Computed values

According to r²SCAN, the O self-interstitial in hexagonal lanthanum oxide (P-3m1) (charge state -2) (remark: such values missed their lab check, which had only other elements) has an initial-state La 3d binding-energy shift from the perfect crystal (mean over 6 atoms 2.6 Å from the defect's centre) of -0.09 eV and an initial-state La 3d binding-energy shift from the perfect crystal (mean over 6 atoms 4.9 Å from the defect's centre) of -0.39 eV.